Computed values

Lu4Hf3O12 (P-1) was studied in HSE06 hybrid DFT, where its largest eigenvalue of the κl tensor at 300 K (HSE06 + BTE) equals 3.58 W/m-K. ZnAs (Pbca) was studied in HSE06 hybrid DFT, where its largest eigenvalue of the κl tensor at 300 K (HSE06 + BTE) equals 3.45 W/m-K and its κL enhancement of the isotopically pure crystal over natural abundance at 300 K in HSE06 equals 0.58 %. CaV2O6 (C2/m) was studied in HSE06 hybrid DFT, where its largest eigenvalue of the κl tensor at 300 K (HSE06 + BTE) equals 5.88 W/m-K. LiNi3AlO5 (C2/m) (temperature: 300) was studied in HSE06 hybrid DFT (remark: without scattering by spins), where its largest eigenvalue of the κl tensor at 300 K (HSE06 + BTE) equals 12.26 W/m-K, its HSE06-BTE average κ_lat at 300 K with no isotope scattering equals 10.75 W/m-K, its lattice thermal conductivity along the a axis at 300 K from the Boltzmann transport equation with HSE06 equals 12.23 W/m-K, its κ_lat along the b axis at 300 K from the phonon Boltzmann equation in HSE06 equals 8.96 W/m-K and its c-axis lattice thermal conductivity at 300 K from the Boltzmann transport equation with HSE06 equals 11.05 W/m-K.